Neutral interstitial Te in Cd₃Hg₃S₅Te in P3m1, #156 (36-site supercell) was studied in AM05, where its theoretical gap between the highest occupied and lowest unoccupied levels equals 0.000 eV.
Ta₅Mn₄Rh in P4/mmm, #123 was studied in HSE12s, where its theoretical Eg equals 0.0 eV.
Within DFT (PBEsol), Zn2SnAs3 in Cc is found to have a bulk modulus of 62 GPa.
Within DFT-LDA, a neutral missing Ga atom (site 3 of 5) in Sc₃ZrGa₁₂ in P4/mmm, #123 (32-site supercell) is found to have a near-Fermi-level density of states (DOS, window half-width ≈ 0.4 eV) of 0.376 states/eV per atom.